DFT results

According to optB88-vdW, ReWMo2P4I4 (Pm) (remark: doubtful: the cell and its end members may not have kept one structure) has a mixing enthalpy with respect to Pmc21 WMoP$_2$I$_2$ and Pmc21 ReMoP$_2$I$_2$ of -0.268 meV atom⁻¹.